{"compound": "Ba3CuZn3", "space_group": "Imm2", "method": "r2SCAN", "spectral bandwidth of optical hyperbolicity [eV]": 0.00, "CIELAB chroma C*_ab": 17, "L* colour parameter": 84.7, "redness (a*)": -2, "yellowness (b*)": 17, "smallest principal value of ħω_p [eV]": 2.53}
{"compound": "Ca₂IrO₅", "space_group": "Pnma, No. 62", "method": "r2SCAN", "average volume per atom [A^3/atom]": 13}
{"compound": "SrC₄O₄", "space_group": "I4/mcm, No. 140", "method": "DD-RSH-CAM with spin-orbit coupling", "calculated bandgap difference (lowest direct − fundamental, DD-RSH-CAM) [eV]": 0.36}
{"compound": "TmAu2", "space_group": "I4/mmm", "method": "r2SCAN", "E_f [eV per atom]": -1.0}